DFT results

Fe4Al (space group #87) was studied in DFT (r2SCAN), where its DOS within ~0.2 eV of EF equals 0.590 states/eV per atom, its DOS spin polarization near EF equals -44.89 % and its highest spin moment of any atom equals 2.682 μ_B.